formula, space group, functional, result
Sn2SbAs3, P-3m1, r²SCAN+rVV10, theoretical band gap Eg 0.0 eV
ZnCuS2, R3m, r2SCAN meta-GGA, D_calc 4.39 g/cc; E_hull (compound itself excluded from the hull) 29 meV per atom; cohesive energy (E_coh) 3.43 eV per atom; Fermi-level density of states 0.14 per eV per atom